Al8 Cu4 Zr1 (I4/mmm) by DFT-r2SCAN -> density 4.96 g/cm³, crystal binding energy relative to isolated atoms 4.14 eV atom⁻¹, N(E<sub>F</sub>) 0.27 per eV per atom
Cu4 Rh1 Y1 (F-43m) by DFT-r2SCAN -> density 8.73 g/cm³, signed distance to the hull of all other phases (positive above) 57 meV per atom, crystal binding energy relative to isolated atoms 4.45 eV atom⁻¹, N(E<sub>F</sub>) 0.57 per eV per atom
Lu1 Ru2 Si2 (I4/mmm) by r2SCAN+rVV10 -> density 9.00 g/cm³, signed distance to the hull of all other phases (positive above) -113 meV per atom, crystal binding energy relative to isolated atoms 6.45 eV atom⁻¹, N(E<sub>F</sub>) 0.43 per eV per atom
As1 Pd1 Tm1 (Pnma) by DFT-r2SCAN -> density 10.46 g/cm³, signed distance to the hull of all other phases (positive above) 9 meV per atom, N(E<sub>F</sub>) 0.02 per eV per atom
Bi1 O4 Y1 (P2/c) by r2SCAN+rVV10 -> density 7.71 g/cm³, signed distance to the hull of all other phases (positive above) -17 meV per atom, crystal binding energy relative to isolated atoms 5.33 eV atom⁻¹
Cu2 Pd1 (P-3m1) by DFT-PBE -> density 9.75 g/cm³, crystal binding energy relative to isolated atoms 3.64 eV atom⁻¹, N(E<sub>F</sub>) 0.44 per eV per atom
Au2 C2 Ti3 (R-3m) by r2SCAN+rVV10 -> density 10.02 g/cm³, signed distance to the hull of all other phases (positive above) -2 meV per atom, crystal binding energy relative to isolated atoms 6.19 eV atom⁻¹, N(E<sub>F</sub>) 0.48 per eV per atom
Cs1 O4 V1 Zn1 (Pna2<sub>1</sub>) by DFT-r2SCAN -> density 4.05 g/cm³, signed distance to the hull of all other phases (positive above) -30 meV per atom, crystal binding energy relative to isolated atoms 4.92 eV atom⁻¹